Calculated properties

1. ZnAlAsSe in No. 31: derived from HSE06, and from the study of doping limits (r2SCAN+rVV10, against HSE06's band edges) energy difference between the n-type and p-type doping limits 1.54 eV
2. K₂NaGaP₂ in No. 72: derived from HSE06, and from the study of doping limits (r2SCAN+rVV10, against HSE06's band edges) energy difference between the n-type and p-type doping limits 1.83 eV
3. LiCuIn2Se4 in I-4: derived from HSE06, and from the study of doping limits (r2SCAN, against HSE06's band edges) energy difference between the n-type and p-type doping limits 1.21 eV
4. Mg3BeS4 in I-42m: derived from HSE06, and from the study of doping limits (r2SCAN, against HSE06's band edges) energy difference between the n-type and p-type doping limits 3.77 eV
5. Mg2HgTe3 in Cc: derived from HSE06, and from the study of doping limits (r2SCAN+rVV10, against HSE06's band edges) energy difference between the n-type and p-type doping limits 1.53 eV
6. ordered Mg₀.₅Hg₀.₅SnAs₂ in No. 82: derived from HSE06, and from the study of doping limits (r2SCAN+rVV10, against HSE06's band edges) energy difference between the n-type and p-type doping limits 0.78 eV
7. AgMg₂InTe₄ in No. 121: derived from HSE06, and from the study of doping limits (r2SCAN, against HSE06's band edges) energy difference between the n-type and p-type doping limits 1.01 eV
8. HgCd3Te4 in P-43m: derived from HSE06, and from the study of doping limits (r2SCAN+rVV10, against HSE06's band edges) energy difference between the n-type and p-type doping limits 1.40 eV